First-principles data

compound; symmetry; system; theory; remark; result
the reaction 2/3 Al(CH3)3(g) + MoI4(g) → Mo(s) + 2/3 AlI3(g) + 2 CH3I(g); -; -; ωB97M(2) with measured sublimation enthalpies; the same calculation in ωB97M-V missed its lab check; ΔH_rxn(298 K) -1.33 eV
(101) face of alpha-cristobalite SiO2 carrying 4.9 hydroxyls per square nanometre as single silanols; -; "O atom (in C7H12HfNO2; bonded to H, O and Hf; donating an H bond to O) of the adsorbed product of the step O-Hf(C5H5)(NMe2)2* + H2O2 → O-Hf(C5H5)(NMe2)(OOH)* + HNMe2 (earlier: HfCp(NMe2)3 binds at O-H and loses NMe2 as HNMe2), coverage 0.61 × 10¹⁴ cm⁻²"; r²SCAN on r²SCAN+rVV10 geometries; the product may have lower forms; Bader atomic charge q(O) in the electronic ground state -0.73 e
anatase TiO2; I41/amd; N on O's site, charge -1, atom: O with 3 Ti at 1.89 to 2.12 Å, 4.0 Å from the defect; r²SCAN ΔSCF; such values missed their lab check; "ΔE_B(O 1s) relative to the perfect crystal -0.21 eV; O 1s BE shift due to initial-state effects, relative to the perfect lattice -0.19 eV; final-state contribution to the O 1s core-level shift relative to the perfect crystal -0.02 eV"
an O vacancy with added N near the interface of amorphous Al2O3 on amorphous InGaZnO4; -; 6.4 Å into the amorphous InGaZnO4 from interface 1; HSE06 hybrid DFT; "one site in one model; the glass itself may hold the carrier; includes a wider rearrangement of the stack; this method missed its lab check"; "defect level (+3/+2) above E_V of a-InGaZnO4 2.05 eV; defect level (+2/-1) above E_V of a-InGaZnO4 2.35 eV"
a-InGaZnO (In:Ga:Zn = 2:1:3); -; "O atom (neighbours Zn at 1.94 Å (which has 4 O), Zn at 2.02 Å (4 O), In at 2.05 Å (5 O); 2.37 Å from the defect) at interstitial H (charge -1; as H on metal; nearest metals Zn at 1.6 Å, Zn at 1.9 Å, Zn at 2.1 Å, Zn at 2.3 Å and Zn at 3.0 Å)"; r2SCAN meta-GGA; "such values missed their lab check; a learned potential made the glass; usually not the lowest form at this charge"; "¹⁷O quadrupolar coupling constant C_Q 3.80 MHz; electric-field-gradient (EFG) asymmetry η 0.12"
I in place of one Si atom 0.6 Å below the Ni-terminated δ-Ni2Si(100) surface; -; axes b < a < c, I relaxes off the site; rev-vdW-DF2; "this method missed its lab check on pure metals; reference state: a host atom moved far off its site"; segregation energy relative to the equivalent site 3.5 Å below the surface (negative if this site is favored) -3.76 eV
intermetallic Al3Sc; Pm-3m; vacancy-mediated migration of Ta, replacing aluminum, paired with a vacancy on the Al sublattice, rich limits from elemental solids or vacancy formation energy falling to zero, secondary compounds ignored; PBEsol on r²SCAN geometries; "the same calculation in r2SCAN missed its lab check; sensitive to the numerical settings; diffusion in real samples may be far faster"; "Al-rich activation energy for diffusion via equilibrium vacancies 2.91 eV; Sc-rich activation energy for diffusion via equilibrium vacancies 2.28 eV"
gaseous BaH; -; name: barium monohydride; binary-encounter-Bethe (BEB) theory on Hartree-Fock orbitals with an ωB97M-V threshold; "not checked against measurements; too low, as an outer core shell is left out"; "peak electron-impact TICS 9.22 Å²; electron energy E_max at peak ionization cross section 26 eV"